According to BEEF-vdW on rescaled rev-vdW-DF2 geometries, substitutional Ta at the Al site 2.1 Å below the Al/Ni-terminated NiAl(110) surface (remark: the same calculation in rev-vdW-DF2 missed its lab check on pure metals) has a substitution energy of Ta for Al relative to bulk Ta and bulk Al of 1.08 eV and an energy change on moving the impurity to this site from an equivalent site 4.2 Å below the surface of -0.32 eV.